Calculated properties

## amorphous InGaZnO4 (cooled at 3 K/ps), O atom (bonded to 1 In and 2 Ga; 3.98 Å from the defect) at an O vacancy (charge +2; the missing O was bonded to 2 In and 2 Ga; nearest metals Ga at 2.0 Å, Ga at 2.3 Å, In at 2.5 Å, In at 2.5 Å and Ga at 3.0 Å)
r²SCAN results
remark: not checked against measurements; a learned potential made the glass; without the cell's charged background, about 0.2 eV higher per unit of positive charge; with the core hole its sign may differ
O 1s BE shift (initial state only) vs. mean O BE of the defect-free film: -0.08 eV
O 1s binding energy shift in the initial-state approximation, relative to the same atom without the defect: 0.13 eV